Formula & Case & Method & Remark & Isotropic component of the tin-119 hyperfine tensor [MHz] & Anisotropic ¹¹⁹Sn hyperfine coupling constant b (A∥ = a + 2b) [MHz] \\
\hline
rutile stannic oxide & defect pair of tin-site aluminum and tin-site gallium, charge -1, spin 1/2, about Cs symmetry, nucleus: Sn with 6 O at 2.06 to 2.10 Å, 3.69 Å from the atom with the most spin & PBEsol on HSE06 geometries & the isotropic part lacks core polarization & 33.4 & -0.33 \\